First-principles data

With DFT (r2SCAN), we obtain for monoclinic ReO2 [P21/c] an elastic constant C44 of 183 GPa, an elastic constant C55 of 117 GPa, an elastic constant C66 of 247 GPa, an elastic constant C15 of 32.3 GPa, an elastic constant C25 of -42.8 GPa and an elastic constant C35 of 35.1 GPa.
Calculations on RbTl3Br6 [P21/c] with r2SCAN+rVV10 yield an average Rb Bader charge of 0.85 e, an average Tl Bader charge of 0.85 e and an average Br Bader charge of -0.57 e.
With r2SCAN+rVV10, we obtain for PtRh3Te8 [C2/m] a bare Drude plasma energy of 4.61 eV, a minimum Drude plasma frequency over polarization directions of 3.79 eV, a position of the lowest plasmon resonance of 18.98 eV, a localized surface plasmon resonance quality factor −ε_1/ε_2 at 633 nm of 0.02, an α_s (opaque sample) of 41 % and a visible light transmittance of a 10 nm film of 21 %.
Calculations on C16H19N2Sb [P-1] with r2SCAN+rVV10 yield a number of electrons in occupied 2p states per N atom of 4.1, a centre of gravity of the occupied N 2p states with respect to the top of the valence band of -4.37 eV, a number of electrons in occupied 1s states per H atom of 0.6, a centre of gravity of the occupied H 1s states with respect to the top of the valence band of -5.68 eV, a number of electrons in occupied 2p states per C atom of 2.9 and a centre of gravity of the occupied C 2p states with respect to the top of the valence band of -5.12 eV.
With DFT (r2SCAN), we obtain for Nb2Pd6Pt [C2/m] a mean imaginary part of the interband dielectric function from 800 to 2500 nm of 51.
Calculations on YAu4GaAl2 [R-3m] with DFT (r2SCAN) yield an absorptive part of the interband relative permittivity at 3 eV of 14 and an absorptive part of the interband relative permittivity at 5 eV of 4.7.
Calculations on Cs2MgSiS4 [Fddd] with r2SCAN+rVV10 yield an average volume of cesium atoms by Bader partitioning of 39.9 Å³, an average volume of magnesium atoms by Bader partitioning of 6.0 Å³, an average volume of silicon atoms by Bader partitioning of 5.7 Å³ and an average volume of sulfur atoms by Bader partitioning of 38.1 Å³.
With DFT (r2SCAN), we obtain for FeRh2Pt5 [Fmmm] an on-site magnetic moment m_Fe of 3.50 μ_B and an on-site magnetic moment m_Rh of 0.97 μ_B.